Compound, Space group, Theory, Result
B2CrO6Sn, P-1, r2SCAN+U, effective mass of holes at 5° to the bc-plane normal 15 m_e; hole eff. mass (13° from c) 39 m_e
BNiO4Sc, Pmc21, r2SCAN+U, elastic stiffness C44 95.2 GPa; elastic stiffness C55 48.0 GPa; elastic stiffness C66 45.3 GPa
Ca2AuZn2As3, P63/mmc, r2SCAN, NN Au–As separation 2.48 Å; NN Zn–As separation 2.57 Å; NN Ca–As separation 3.05 Å
I2Se2Th, P-1, r2SCAN+rVV10, average volume of thorium atoms by Bader partitioning 21.8 Å³; average volume of selenium atoms by Bader partitioning 33.7 Å³; average volume of iodine atoms by Bader partitioning 47.3 Å³